Calculated properties

DFT-r2SCAN predicts that cubic InPd6Ba12 [#204] has a volume of 39.9 Å³/atom.
r2SCAN+U+rVV10 gives Cs2AgNiCl6 [I4/mmm] a magnetisation of 0.046 T and a spin polarisation at Fermi level of 100 %.
r2SCAN+rVV10 gives Cs3AcV2S8 [P-3m1] an electron density of states mass of 3.2 m_e, an effective density of conduction states at 300 K of 1.4e+20 per cm³, a distance to the next conduction band of 0.00 eV, a hole mass of 1.9 m_e, a hole density of states mass of 6.1 m_e and an effective density of valence states at 300 K of 3.8e+20 per cm³.
DFT-r2SCAN predicts that CrMn2 [P-3m1] has a field gradient Vzz (Cr) of 0.12 ×10²¹ V/m², a field gradient's asymmetry (Cr) of 0.00, a quadrupole coupling size (Cr) of 0.423 MHz, a highest NQR line (Cr) of 0.212 MHz, a field gradient Vzz (Mn) of -0.24 ×10²¹ V/m² and a field gradient's asymmetry (Mn) of 0.00.
DFT-r2SCAN gives monoclinic CeLi2Cs2O4 [#12] a field gradient Vzz (Cs) of -8.66 ×10²¹ V/m², a field gradient's asymmetry (Cs) of 0.19, a quadrupole coupling size (Cs) of 0.718 MHz, a highest NQR line (Cs) of 0.153 MHz, a field gradient Vzz (Li) of 0.194 ×10²¹ V/m² and a field gradient's asymmetry (Li) of 0.28.
r2SCAN+rVV10 gives orthorhombic PtAg2Br5 [#63] an electrons per atom (filled shells, Ag 4d) of 9.9, a band centre from the Fermi level (filled shells, Ag 4d) of -2.84 eV, an electrons per atom (filled shells, Pt 5d) of 8.5, a band centre from the Fermi level (filled shells, Pt 5d) of -3.52 eV, an electrons per atom (filled shells, Br 4p) of 5.3 and a band centre from the Fermi level (filled shells, Br 4p) of -3.20 eV.
r2SCAN+rVV10 predicts that orthorhombic HgYKSe3 [#63] has a mean Bader charge (K) of 0.83 e, a mean Bader charge (Y) of 1.98 e, a mean Bader charge (Hg) of 0.20 e and a mean Bader charge (Se) of -1.00 e.
DFT-r2SCAN gives Pt6InGe [P4/mmm] a mean Bader charge (Pt) of -0.33 e, a mean Bader charge (In) of 1.13 e and a mean Bader charge (Ge) of 0.83 e.